Computed values

With SevenNet-0 (machine-learned potential), we obtain for copper phosphide (Cu8P) (I4/mmm) a modulus of rigidity (Hill average) of 30.95 GPa, an aggregate Young's modulus Y (VRH) of 86.26 GPa, a C11 of 190.4 GPa, a C12 of 100.3 GPa, a C13 of 119.7 GPa and a C33 of 157.3 GPa. With PET-OMat-S (machine-learned potential), we obtain for magnesium cadmium mercury telluride (MgCd3HgTe5) (Cm) a modulus of rigidity (Hill average) of 12.57 GPa, an aggregate Young's modulus Y (VRH) of 33.60 GPa, a Poisson's ratio (Voigt–Reuss–Hill average) of 0.336, an aggregate compressional wave velocity V_P of 3.036 km s⁻¹, an isotropic aggregate V_S of 1.509 km s⁻¹ and an elastic Debye temperature θ_D of 152.6 K.